First-principles data

MgCdZn$_2$S$_4$ (R3m), (0001) biaxial strain, ε = -1.5% by PET-OMAD-S (machine-learned potential) → volume per atom 21.0 Å³ per atom
ZrSi$_4$C$_5$ (R3m) by PET-OMat-S (machine-learned potential) → ΔH$_f$ -0.11 eV atom⁻¹
MgCdZnSe3 (P63mc), at 6 GPa by GW (G0W0 from HSE06) → computed electronic band gap 2.87 eV
AgLiIn$_2$Te$_4$ (Fmm2) by GGA-PBEsol → D$_{calc}$ 5.482 g/cm3, ⟨d$_{NN}$⟩ 2.731 angstrom